Simulation summary

A-La2O3, N–vacancy defect pair (N_O–V_La), charge +1, spin 1/2, on the O site with 4 La at a mean 2.39 Å, about C1 symmetry, nucleus: La with 7 O at 2.35 to 2.61 Å and 1 N at 2.96 Å, 2.96 Å from the atom with the most spin | r2SCAN on HSE06 geometries (remark: the isotropic part lacks core polarization) | ¹³⁹La isotropic hyperfine coupling constant 24.9 MHz | anisotropic ¹³⁹La hyperfine coupling constant b (A∥ = a + 2b) 1.53 MHz
polar orthorhombic (Pca21) ZrO2 with Al on 6.25% of the cation sites, Ce on 3.12% of the cation sites and compensating vacancies on 1.56% of the O sites, stress-free, one quasi-random Zr29Al2CeO63 cell, uniform polarization reversal through the tetragonal structure | r2SCAN+rVV10 | average displacement of the anions with respect to the cations 0.476 Å | anion effective charge Z_eff averaged over its displacement -1.96 e
gas-phase ion-pair formation e⁻ + 2-C5F8 → CF3CFCCCF3⁺ + F⁻ + e⁻, parent molecule: octafluoro-2-pentyne | ωB97M-V//ωB97X-D3(BJ) (remark: not checked against measurements) | thermochemical threshold at 0 K 10.37 eV
a-In-Ga-O (cation ratio In:Ga = 3:1), In atom (neighbours O at 2.06, 2.06, 2.20, 2.22, 2.37 and 2.58 Å; nearest metal Ga at 3.05 Å; 4.5 Å from the defect) at an O vacancy (charge +1; the missing O was bonded to 3 In and 1 Ga; nearest metals Ga at 1.7 Å, In at 1.9 Å, In at 2.4 Å, In at 3.2 Å and Ga at 3.4 Å) | LAK on r2SCAN geometries (remark: not checked against measurements; a learned potential made the glass; it may ionize in a larger cell; the isotropic part lacks core polarization; this form is never the stable one in HSE06) | isotropic hyperfine constant A_iso of ¹¹⁵In 150 MHz | ¹¹⁵In A-tensor principal value (smallest by absolute value) 145 MHz | principal value of A(¹¹⁵In) with the second-largest magnitude 145 MHz | principal value of A(¹¹⁵In) with the largest magnitude 159 MHz
amorphous InGaZnO4, O atom (of a hydroxyl; neighbours In at 2.14 Å (which has 6 O), Zn at 2.21 Å (6 O); H at 0.981 Å; 0.98 Å from the defect) at interstitial H (charge +1; as a hydroxyl; nearest metals Zn at 2.5 Å, Zn at 2.5 Å, In at 2.6 Å, In at 2.8 Å and In at 3.1 Å) | r2SCAN with a full core hole (remark: such values missed their lab check; a learned potential made the glass; includes a lasting rearrangement of the glass) | defect-induced shift of the same atom's O K-edge onset 1.10 eV | O K-edge XANES centroid shift (same atom, with defect minus without) 0.67 eV
gaseous Nb(OMe)3, name: trimethoxoniobium | binary-encounter-Bethe (BEB) theory on Hartree-Fock orbitals with an ωB97M-V threshold (remark: not checked against measurements; Hartree-Fock's electronic state may differ from DFT's) | k_ion (Maxwellian electrons, kBT = 2 eV) 2e-15 m³/s | k_ion (Maxwellian electrons, kBT = 3 eV) 8.2e-15 m³/s | k_ion (Maxwellian electrons, kBT = 5 eV) 3.3e-14 m³/s | k_ion (Maxwellian electrons, kBT = 10 eV) 1.4e-13 m³/s
reaction SiI* + H* → HI* + Si* on Si-terminated tetragonal MoSi2(112) precovered with 7.3 Si per nm², cell cross-section 1.24 nm^2 | RPBE//rev-vdW-DF2 (remark: the search may have missed a lower arrangement of the layer; only an estimate, as no saddle converged; the clean surface's value is doubtful) | ETS(covered) − ETS(clean), both relative to the gas phase 1.72 eV
hcp Ru in P63/mmc, r2SCAN structure | DFT-PBEsol | a-axis ρ₀λ figure of merit in the constant-mean-free-path approximation 5.17 ×10⁻¹⁶ Ω m² | ρλ along the c axis at constant λ 3.82 ×10⁻¹⁶ Ω m² | resistivity × mean free path (constant MFP, based on direction-averaged conductivity) 4.62 ×10⁻¹⁶ Ω m²
bixbyite In2O3, Ti–O defect pair (Ti_In–O_i), charge 0, spin 1/2, on the In site with 6 O at a mean 2.19 Å, about C1 symmetry, nucleus: O with 1 Ti at 2.10 Å, 3 In at 2.12 to 2.23 Å and 1 O at 2.40 Å, 2.4 Å from the atom with the most spin | hybrid DFT (HSE06) (remark: this charge is never the stable one) | Fermi contact hyperfine coupling a_iso of ¹⁷O -10.3 MHz | ¹⁷O anisotropic hfi parameter (A∥ − a)/2 -5.57 MHz | local spin population from Voronoi analysis 0.030 electrons | atomic s spin population ρs (PAW sphere) 0.001 electrons | spin-up minus spin-down p occupation in the atom's PAW sphere 0.028 electrons
zinc-blende GeSi in F-43m, Zr on Si's site | r2SCAN with HSE06 band edges | only stable charge state 0.00 e
intermediate of the gas-phase ligand exchange Ir(acac)(CO)2 + SiCl4 → IrCl(CO)2 + SiCl3OC(CH3)(CHC(CH3)(O)), singlet, with both the old and the new bonds; acac: acetylacetonate | ωB97X-D3(BJ) | scissile Ir–O bond distance 2.14 Å | Mayer bond order (MBO) of the Ir–O bond cleaved during the reaction 0.24 | scissile Si–Cl bond distance 2.35 Å | Mayer bond order (MBO) of the Si–Cl bond cleaved during the reaction 0.64 | distance between the Ir and Cl atoms that become bonded in the reaction 2.36 Å | MBO of the Ir–Cl bond that forms in the reaction 0.55
wurtzite AlN in #186, Zr atom occupying an Al lattice site, charge +1, atom: N with 4 Al at 1.91 to 1.96 Å and 1 Zr at 2.91 Å, 2.9 Å from the defect | HSE06 ΔSCF on r2SCAN geometries (remark: such values missed their lab check) | ΔBE(N 1s) vs. defect-free bulk 0.81 eV
antipolar orthorhombic (Pbca) Hf0.5Zr0.5O2 with Al on 6.25% of the cation sites and compensating vacancies on 1.56% of the O sites, clamped to the polar phase's (001) plane at 0% biaxial strain, in its own lowest orientation, one quasi-random Hf15Zr15Al2O63 cell | r2SCAN+rVV10 | mean Bader charge on Al atoms 2.59 e | mean Bader charge on Hf atoms 2.73 e | mean Bader charge on Zr atoms 2.68 e | mean Bader charge on O atoms -1.37 e
the aqueous reaction Si(OH)3(NH2) + H3PO4 → NH3 + Si(OH)3(OP(O)(OH)2), undissociated molecules at 1 mol/L in pure water, no explicit solvent | r2SCAN-D4/SMD//B3LYP-D4 (remark: checked against only a few measurements) | reaction free energy at 25 °C -38.9 kJ mol⁻¹
bare Ru(0001) surface relative to amorphous HfO2 with 6.7 OH nm⁻², initial uptake of HfCl4 after the inhibitor pentanenitrile (100 Pa; a layer with a one-molecule gap in each cell wherever it stays), precursor gas at 10 Pa | transition-state theory on rev-vdW-DF2//r2SCAN+rVV10 (no better than guessing on published processes) (remark: this method missed its lab check on sticking probabilities; first steps on ideal surfaces, not a film's selectivity; one patch of a glass that a learned potential made; this approach missed its lab check on selectivity; uptake on HfO2 may be too high; uptake on Ru(0001) may be too high) | log10(R_Ru(0001)/R_HfO2) for uptake at 150 °C 0.0 | log10(R_Ru(0001)/R_HfO2) for uptake at 250 °C 0.0 | log10(R_Ru(0001)/R_HfO2) for uptake at 350 °C 0.0
SiClI2/Mo3Si(110) (Si-terminated) | optB88-vdW//rev-vdW-DF2 (remark: the same calculation in rev-vdW-DF2 missed its lab check) | formation energy with HCl(g), SiH4(g), HI(g) and H2(g) as reference species -4.36 eV
polar orthorhombic (Pca21) HfO2 with Ba on 3.12% of the cation sites and compensating vacancies on 1.56% of the O sites, -3% biaxial strain relative to the polar phase's (111) plane, lowest-energy orientation for this phase, one Hf31BaO63 SQS cell | DFT (r2SCAN) (remark: not checked against measurements) | shortest pseudocubic lattice parameter 4.980 Å | second-longest pseudocubic lattice parameter 5.034 Å | longest pseudocubic lattice constant 5.199 Å
a-Si3N4 slab terminated by NH2 (4.3 nm⁻²) and NH (4.3 nm⁻²), Mo(CO)6 adsorbed on a full inhibitor layer of methanesulfonic acid (bound by MeSO3H + NH2* → CH3SO3* + NH3; 3.4 per nm²), less one molecule per cell,, 10 Pa gas pressure, 1.16 nm² cell | transition-state theory on ωB97M-V//r2SCAN+rVV10 (remark: not checked against measurements; one patch of a glass that a learned potential made; the slab has a lower form; with estimated vibrations) | base-10 logarithm of the equilibrium fractional coverage of the intact adsorbate at 250 °C, without reactions -6.1
isolated neutral Ti–As atom pair, lowest-energy electronic state found | scalar-relativistic r2SCAN | highest occupied molecular orbital energy at a separation of 0.25 Å -5.04 eV | highest occupied molecular orbital energy at a separation of 0.3 Å -4.55 eV | highest occupied molecular orbital energy at a separation of 0.35 Å -4.22 eV | highest occupied molecular orbital energy at a separation of 0.4 Å -5.64 eV | highest occupied molecular orbital energy at a separation of 0.45 Å -5.03 eV | highest occupied molecular orbital energy at a separation of 0.5 Å -4.26 eV
Al-to-Sc ligand transfer on Al/Sc-terminated Al3Sc(111) (Al(CH3CH(CH2)CH3)3Br* + ScBr2* → Al(CH3CH(CH2)CH3)2Br* + Sc(CH3CH(CH2)CH3)Br2*) | RPBE//rev-vdW-DF2 (remark: the saddle is only one stage's, and another may be higher; DFT didn't follow the whole path) | E_act vs. separately adsorbed reactants 0.23 eV
gaseous Ga(acac)3, name: tris(acetylacetonato)gallium | ωB97X-D3(BJ) | distance between the central Ga atom and a coordinating O atom 1.963 Å | narrowest O–Ga–O angle 89 ° | max. bond angle O-Ga-O 179 °
orthorhombic TaNiB in #63, structure optimized with r2SCAN, axes chosen so that b > a > c | r2SCAN+SOC + Boltzmann transport with a constant relaxation time (remark: the same calculation in r2SCAN missed its lab check on Hall coefficients for a constant mean free path; a component's sign depends on the scattering that is assumed; so anisotropic that a polycrystal's value can lie far from the mean) | normal Hall coefficient at 295 K (low field along a, negative for n-type conduction) 4.99 ×10⁻¹⁰ m³/C | low-field ordinary Hall constant at 295 K for a field applied along the b direction (positive if hole-like) -0.452 ×10⁻¹⁰ m³/C | ordinary part of the weak-field Hall coefficient at 295 K for H//c (RH < 0 if electron-like) 1.24 ×10⁻¹⁰ m³/C | direction-averaged initial slope dρ_H/dB of the ordinary Hall resistivity at 295 K (negative if electron-like) 1.92 ×10⁻¹⁰ m³/C
aqueous cleavage of the Si-N bond of Si(NH2)2F-NHSiH3 (a cluster model of silicon nitride) by water (helped by acetic acid), associative pathway, 3 additional explicit waters, etchant concentration 1 mol/L | ωB97M-V/C-PCM//B3LYP-D4 (remark: this method missed its lab check; in ωB97M-V/SMD it lies below a neighboring minimum, so is no barrier from that side) | G(TS2) − G(separated reactants) for H transfer at 25 °C 5.9 kJ mol⁻¹
amorphous Ga-Zn oxide (Ga:Zn = 1:5), O atom (neighbours Ga at 1.79 Å (which has 3 O), Zn at 1.93 Å (4 O), Zn at 2.04 Å (4 O); 2.87 Å from the defect) at an O vacancy (charge +1; the missing O was bonded to 1 Ga and 2 Zn; nearest metals Ga at 1.8 Å, Zn at 1.9 Å, Zn at 2.0 Å, Zn at 3.2 Å and Ga at 3.2 Å) | LAK on r2SCAN geometries (remark: not checked against measurements; a learned potential made the glass; this form is never the stable one in HSE06) | isotropic hyperfine interaction constant of the ¹⁷O nucleus -27.9 MHz | oxygen-17 principal hyperfine parameter A of smallest magnitude -15.1 MHz | principal ¹⁷O hyperfine coupling constant of intermediate magnitude -15.6 MHz | ¹⁷O hyperfine tensor eigenvalue of greatest magnitude -52.9 MHz